Computed values

transition-state theory on rev-vdW-DF2//r2SCAN+rVV10 (no better than guessing on published processes) gives the initial uptake of bis(ethylcyclopentadienyl)ruthenium after the inhibitor CF3COOH (100 Pa; a layer with a one-molecule gap in each cell wherever it stays) on bare Cu(111) versus methylated amorphous SiO2 (a model of SiOCH), with 2.8 Si-CH3 and 1.4 OH per nm² (precursor at 10 Pa) (remark: this method missed its lab check on sticking probabilities; first steps on ideal surfaces, not a film's selectivity; one patch of a glass that a learned potential made; the limits are for a further step that takes 1 s or no time; the slab may have a lower form; this approach missed its lab check on selectivity; uptake on Cu(111) is rough; uptake on SiOCH may be too high) a lower limit of log10 of the uptake rate on Cu(111) over that on SiOCH (150 °C) of 7.3, a lower limit of log10 of the uptake rate on Cu(111) over that on SiOCH (350 °C) of 8.9, a upper limit of log10 of the uptake rate on Cu(111) over that on SiOCH (150 °C) of 10.2 and a upper limit of log10 of the uptake rate on Cu(111) over that on SiOCH (350 °C) of 10.4.